DFT-LDA predicts that ScPtNiGa (space group P-6m2) has a density of states within about 0.2 eV of the Fermi energy of 0.645 states/eV per atom.

HSE06 hybrid DFT predicts that KAlTe<sub>2</sub> (space group C2) has a calculated bandgap of 2.96 eV.

r²SCAN+rVV10 predicts that PbSc<sub>2</sub>S<sub>4</sub> (space group R-3m) has a calculated density of 4.449 g/cc, an average nearest-neighbor distance of 2.629 Å, a unit-cell parameter a of 3.825 Å, a cell parameter along the c axis of 37.59 Å and a mean distance d<sub>avg</sub> of the 6 nearest atoms from the Sc site of 2.625 Å. When PbSc2S4 (orthorhombic) is measured, the density is 4.711 g/cm³ (X-ray density).

r2SCAN meta-GGA gives Ru<sub>5</sub>Pt (space group P-6m2) a unit-cell parameter a of 2.715 Å, a cell parameter along the c axis of 12.98 Å, a calculated density of 14.04 g/cc and an average nearest-neighbor distance of 2.623 Å.

r2SCAN meta-GGA predicts that TiNbVW (space group F-43m) (at 4.5 GPa) has a density of states within about 0.2 eV of the Fermi energy of 1.567 states/eV per atom and a mean Fermi speed of 3.960 10⁵ m/s.

r²SCAN+D3(BJ) predicts that Ca<sub>2</sub>MgPAs (space group Cmc2<sub>1</sub>) (remark: doubtful: it includes the strain energy of another functional's geometry) has an enthalpy of formation of -1.28 eV/atom.

r2SCAN meta-GGA predicts that AuCuGa<sub>2</sub>Se<sub>4</sub> (space group I-4) has a calculated density of 6.421 g/cc, an average nearest-neighbor distance of 2.446 Å, a unit-cell parameter a of 5.748 Å, a cell parameter along the c axis of 11.20 Å and a mean distance d<sub>avg</sub> of the 4 nearest atoms from the Ga site of 2.436 Å.

AM05 predicts that SnPbGe<sub>7</sub>Si (space group Cm) has a density of states within about 0.4 eV of the Fermi energy of 0.080 states/eV per atom.

AM05 predicts that HfRu<sub>4</sub>Zn<sub>2</sub>Ge (space group P4/mmm) has a cell volume per atom of 14.0 A^3/atom.

r2SCAN meta-GGA predicts that ordered Mg<sub>1.75</sub>Zn<sub>0.25</sub>Ge (space group P-43m) has a cell volume per atom of 21.0 A^3/atom.

PET-OMAD-S (machine-learned potential) gives ordered MgS<sub>0.5</sub>Te<sub>0.5</sub> (space group P3m1) a lowest optical phonon frequency at Γ (imaginary shown as negative) of 56.49 cm⁻¹.

PET-OMAD-S (machine-learned potential) predicts that CsKAgSb (space group Ama2) has a Debye characteristic temperature from elastic data of 138.4 K.

MS-B86bl predicts that TaRu3Ga2 (space group P4/mmm) (remark: doubtful) has a density of states within about 0.2 eV of the Fermi energy of 0.345 states/eV per atom.

AM05 predicts that In<sub>3</sub>AsS<sub>3</sub> (space group Cm) (uniaxial strain ε = +1.5% along [001]) has a calculated bandgap of 0.19 eV.

rVV10 predicts that ZrS<sub>2</sub> (space group R-3m) has a calculated bandgap of 0.88 eV. Experiment gives ZrS2 (phase not stated) a band gap of 1.68 eV (indirect).

DFT (PBEsol) predicts that SnTaGe2 (space group Pmc2_1) has a cell volume per atom of 21.6 A^3/atom.

r2SCAN meta-GGA gives CrAlGa3 (space group R-3m) (remark: doubtful) a density of states within about 0.4 eV of the Fermi energy of 0.178 states/eV per atom.

PET-MAD-S 1.6 (machine-learned potential) gives A-type Y2O3 (space group P-3m1) (+2.25% uniaxial strain along [1-100]) an E<sub>strain</sub> of 1.194 meV/atom and a σ (uniaxial, tension positive) of 1.135 GPa.

HSE06 hybrid DFT gives ordered Sc<sub>0.5</sub>Al<sub>0.5</sub>N (space group P4/nmm) (at 1.5 gigapascals) a volume change of -0.647 %.

DFT (PBEsol) predicts that Cs<sub>2</sub>CaI<sub>3</sub>Cl (space group Immm) (remark: without LO-TO splitting) has a maximum zone-center phonon frequency (no LO-TO splitting) of 263 cm⁻¹.

HSE06+D3(BJ) predicts that MgNbVO<sub>2</sub>F<sub>8</sub> (space group Cm) has an enthalpy of formation of -3.04 eV/atom.

HISS gives YbCo<sub>2</sub> (space group I4<sub>1</sub>/amd) a magnetic moment of 0.98 μB/atom.

r²SCAN-L gives NbTa5C6 (space group P-3m1) a density of states within about 0.4 eV of the Fermi energy of 0.329 states/eV per atom.

HSE06 hybrid DFT gives Eu<sub>2</sub>FeH<sub>6</sub> (space group Fm-3m) a cell volume per atom of 10.9 A^3/atom.